Computed values

DFT-r2SCAN run on AuCsH3Rb (space group P6_3/mmc) finished: 1s orbital population per H atom (occupied states) = 1.5, VBM-referenced center of mass of the occupied H 1s partial DOS = -2.76 eV
r2SCAN shifted to the HSE06 gap run on C2KO6Pr (space group C2/c) finished: refractive index at 24° from [001] at a wavelength of 589 nm = 1.56, index of refraction at 46° to the a-axis for a wavelength of 589 nm = 1.69, refractive index n_b at 589 nm = 1.69